Within r²SCAN, the point defect Fe<sub>Si</sub> in zinc-blende Si<sub>0.5</sub>Ge<sub>0.5</sub> (an ordered alloy, net spin 4 μB at charge 0 and 5 μB at charge -1) (remark: the spin is unsure; depends on the cell's size) is found to have a generalized coordinate change ΔQ, charge states 0/-1 of 0.80 amu^½ Å and a max. atomic displacement, 0/-1 of 0.03 Å.

Within transition-state theory on r2SCAN+rVV10, the reaction O-H* + Ru(EtCp)2 → O-Ru(EtCp)* + EtCpH (Ru(EtCp)2 = bis(ethylcyclopentadienyl)ruthenium) on amorphous Al2O3 with 7.2 OH per nm² (1.11 nm² cell, gas at 10 Pa) (remark: not checked against measurements; one patch of a glass that a learned potential made; the slab has a lower form) is found to have an activation energy from the local Arrhenius slope for gaseous product desorption at 250 °C of 1.03 eV, a log10(ν<sub>des</sub> / s⁻¹) of the gaseous product at 250 °C of 20.2 and a lg(k<sub>des</sub>/s⁻¹) for gaseous product desorption, T = 250 °C of 10.3.

the tetragonal P42/nmc phase of ZrO<sub>2</sub> with Y (12.5% of cation sites) and Ge (6.25% of cation sites), charge-balanced by vacancies on 3.12% of the O sublattice (stress-free, one quasi-random Zr26Y4Ge2O62 cell) was studied in GGA-PBEsol (remark: not checked against measurements), where its short lattice constant of the pseudocubic cell equals 5.092 Å, its second-longest pseudocubic lattice parameter equals 5.118 Å and its largest of the three pseudocubic cell lengths equals 5.139 Å.

Within GGA-PBEsol, Ti randomly substituted for Si in titanium silicide (TiSi) in Pnma (12.0 per 100 lattice sites, or 24% of the Si sites) (remark: the lattice partly rebuilt itself on relaxing; a cell changed shape, which a film might not allow) is found to have an rms displacement u<sub>rms</sub> of atoms from their lattice sites of 0.29 Å and a largest principal strain against the perfect crystal at equal volume (in any cell, uncertain by up to 2 points) of 8.6 %.

Within RPBE, Ag-doped Rh Σ5 (210)[001] symmetric tilt grain boundary (fcc) (one solute atom per 0.81 nm²) (remark: the same calculation in r2SCAN missed its lab check) is found to have a segregation energy at the most stable site, relative to a substitutional site in bulk Rh (negative = favorable segregation) of -0.78 eV.

A Zn atom (bonded to 4 O; 2.61 Å from the defect) at interstitial H (charge +1; as a hydroxyl; nearest metals In at 2.6 Å, Zn at 2.6 Å, In at 2.6 Å, Ga at 2.7 Å and Zn at 2.9 Å) in amorphous InGaZnO<sub>4</sub> cooled from the melt at 3 K/ps was studied in HSE06 on r2SCAN geometries (remark: such values missed their lab check; a learned potential made the glass; includes a lasting rearrangement of the glass), where its QCC C_Q for Zn-67 equals 16.9 MHz.

Zr migration by the vacancy mechanism in Mo in Im-3m (path: the lowest for long-range travel, on Mo's site, paired with a vacancy of Mo) was studied in RPBE (remark: the same calculation in PBEsol missed its lab check), where its minimum eigenvalue of ΔP<sub>ij</sub> = P<sub>ij</sub>(saddle) − ⟨P<sub>ij</sub>(ground state)⟩, averaged over orientations, P being the elastic dipole tensor (positive for expansion) equals -3.7 eV, its second-largest eigenvalue of the migration dipole tensor P<sub>sad</sub> − ⟨P<sub>gs</sub>⟩, ground state averaged over its orientations, positive sign for dilation equals 1.5 eV and its highest principal value of the activation elastic dipole tensor (saddle point minus orientation-averaged ground state, positive for expansion) equals 3.0 eV.

the dissociation of adsorbed AlHCl₂ into adsorbed AlCl₂ and H on Ru(0001) was studied in harmonic transition-state theory on r2SCAN+rVV10//rev-vdW-DF2 (remark: the same calculation in rev-vdW-DF2 missed its lab check on barriers), where its log10(k<sub>f</sub>/s⁻¹) at 200 °C equals 12.7, its log10(k<sub>f</sub>/s⁻¹) at 300 °C equals 12.8, its log10(k<sub>f</sub>/s⁻¹) at 400 °C equals 13.0, its log10 of the reverse rate constant in s⁻¹ at 300 °C, per site at unit coverages equals 13.1 and its log₁₀ of the surface reaction probability per collision from the gas phase at 300 °C equals 0.0.

Within r2SCAN on HSE06 geometries, the point defect Cu<sub>i</sub> in monoclinic HfO<sub>2</sub> (charge 0, spin 1/2, about C1 symmetry, nucleus: Cu with 4 O at 1.95 to 2.37 Å and 4 Hf at 2.57 to 2.74 Å, part of the defect and with the most spin) (remark: not checked against measurements; this charge is never the stable one) is found to have an e²Qq/h for ⁶³Cu of -39.5 MHz.

The point defect Na<sub>Al</sub> in cubic AlP (charge -2, no free-carrier scattering, 1e20 defects/cm³) was studied in r2SCAN + T-matrix and Boltzmann transport (remark: this method missed its lab check on dopants that give free carriers; the defect's scattering is probably a little low), where its mean phonon relaxation rate due to defect scattering at 1 THz equals 0.29 ns⁻¹, its mean phonon relaxation rate due to defect scattering at 1.5 THz equals 1.8 ns⁻¹, its mean phonon relaxation rate due to defect scattering at 2 THz equals 13 ns⁻¹, its mean phonon relaxation rate due to defect scattering at 3 THz equals 120 ns⁻¹, its mean phonon relaxation rate due to defect scattering at 4 THz equals 120 ns⁻¹ and its mean phonon relaxation rate due to defect scattering at 6 THz equals 92 ns⁻¹.

Within r2SCAN+rVV10, an isolated Ir adatom on Ta(100) is found to have a ΔE<sub>ex</sub> (exchange with a surface atom) of 1.293 eV.

The reaction Hf(NEtMe)4 → Hf(NEtMe)3* + NEtMe* (with further changes of bonds; Hf(NEtMe)4 = tetrakis(ethylmethylamido)hafnium) on pristine C54-TiSi<sub>2</sub>(001) (1.57 nm² cell) was studied in r2SCAN+rVV10 (remark: this method missed its lab check on barriers; other bonds change too; the saddle may be that of another motion; the slab has a lower form), where its ΔE‡ relative to the separated reactants equals -2.69 eV.